Simulation summary

Compound & Symmetry & Method & Unit-cell parameter a [Å] & Unit-cell parameter c [Å] & Calculated density [g/cm^3] & ⟨d$_{NN}$⟩ [Å] \\
\hline
B5N4P & I-4 & r²SCAN & 6.046 & 3.822 & 3.353 & 1.618 \\